| Compound | Space group | System | Method | Result |
|---|---|---|---|---|
| Y3Ni2MnAl3 | P-62m | -0.75% biaxial strain in the (0001) plane | DFT-PBEsol | D(E) averaged from about 0.2 eV below to about 0.2 eV above EF 0.734 states/eV per atom; electron spin polarization in an energy window around EF 12.77 %; highest spin moment of any atom 2.572 μ_B; E(ε) − E(0) 0.666 meV/atom; avg. in-plane stress (+ = tension) -0.826 GPa |
| Y4Si5Ge | C2/m | - | AM05 | D(E) averaged from about 0.2 eV below to about 0.2 eV above EF 0.283 states/eV per atom |
| Pt₅Au | C2/m | at 16 GPa | DFT-PBEsol | D(E) averaged from about 0.2 eV below to about 0.2 eV above EF 1.386 states/eV per atom |
| Co₃Ti₃GeSi₂ | P-6 | +1.5% uniaxial strain along [0001] | DFT-PBEsol | D(E) averaged from about 0.2 eV below to about 0.2 eV above EF 0.722 states/eV per atom; E(ε) − E(0) 1.571 meV/atom; uniaxial tensile stress (negative in compression) 3.021 GPa |
| Ni₅Mn₃ | Cmmm | +2% uniaxial strain along [010] | DFT-PBEsol | D(E) averaged from about 0.2 eV below to about 0.2 eV above EF 0.811 states/eV per atom; electron spin polarization in an energy window around EF 16.24 %; highest spin moment of any atom 3.309 μ_B; E(ε) − E(0) 1.425 meV/atom; uniaxial tensile stress (negative in compression) 2.227 GPa |
| GaNi₂Pt | I-4m2 | at 10 GPa | DFT-PBEsol | D(E) averaged from about 0.2 eV below to about 0.2 eV above EF 1.187 states/eV per atom; average band velocity magnitude at EF 2.287 10⁵ m/s |
| α-Pt₃Nb | - | +0.5% biaxial strain in the (001) plane | DFT-PBEsol | D(E) averaged from about 0.2 eV below to about 0.2 eV above EF 0.602 states/eV per atom; E(ε) − E(0) 1.064 meV/atom; avg. in-plane stress (+ = tension) 2.344 GPa |
| FeCoZn | P63/mmc | - | TM | D(E) averaged from about 0.2 eV below to about 0.2 eV above EF 0.880 states/eV per atom; electron spin polarization in an energy window around EF -57.94 %; highest spin moment of any atom 2.598 μ_B |